First-principles data

Compound	Symmetry	Case	Theory	Remark	Work function φ [eV]
Sc2ZrO	P63/mmc	(11-20) surface, 7.9 Å film	r2SCAN	-	3.22
ZrFeRhGa	F-43m	(110) surface, 4.3 Å film	r2SCAN	-	3.94
Nb2CrRu(110) surface	P4/mmm, No. 123	4.4 Å thick	r2SCAN	-	4.37
Sc3Rh2PdGa3(10-10) surface	P-62m, No. 189	12.4 Å thick	r2SCAN	-	3.85
Hf2Ru6C	Fm-3m	(111) surface, 4.6 Å film	PBEsol	-	4.82
CaCu2Al(11-20) surface	R3m, No. 160	4.2 Å thick	HSE12s	-	3.57
ScAg3Zn2(10-10) surface	P6_3/mmc, No. 194	7.7 Å thick	r2SCAN	-	4.20
Ca4In3(10-10) surface	R-3, No. 148	8.3 Å thick	LDA	-	2.61
YNiGa(010) surface	Pnma, No. 62	4.2 Å thick	HSE06	-	2.86
Ti2Pd2Sn	R-3m	(0001) surface, 14.2 Å film	WC	doubtful	3.80
Ni2SnAs(001) surface	Pmmn, No. 59	6.5 Å thick	PBEsol	-	3.94
Cs2TcBr6(111) surface	Fm-3m, No. 225	12.1 Å thick	r2SCAN	-	5.21
Hf4CoAg	P4/mmm	(110) surface, 8.9 Å film	PBEsol	-	3.90
Ni4Cu	I4/m	(110) surface, 7.8 Å film	PBEsol	-	4.61
Hf2Zr3N4	P-3m1	(10-11) surface, 8.2 Å film	PBEsol	-	3.49
TiMo2RuN4(11-20) surface	P-3m1, No. 164	7.1 Å thick	r²SCAN+D3(BJ)-ATM	-	4.12
KBaBi(10-10) surface	P6_3/mmc, No. 194	10.5 Å thick	vdW-DF2	-	3.74
CrIr2	-	(001) thin film, ~8 Å thick ({0001} of the parent hexagonal lattice), outermost Ir replaced by Co	PBEsol	doubtful	4.73
YNi2Zn	Pmma	(001) surface, 19.6 Å film	SG4	-	3.38
YNiIn2(001) surface	Cmcm, No. 63	10.9 Å thick	HSE06	-	4.10
Hf2ZrTaS8	C2/m	sheet, 1 layer	HISS+SOC	-	5.24
TaMoTe4	-	bismuth dopant on a tellurium site (Bi_Te) (site 2 of 4) in a sheet, sublattice concentration 1/24	optPBE-vdW	doubtful	4.94
BaMgCu2(11-20) surface	R-3m, No. 166	6.8 Å thick	r²SCAN+SOC	-	2.90
Ag4ZnIn2	C2/m	(100) surface, 5.8 Å film	r²SCAN+D3(BJ)-ATM	-	4.12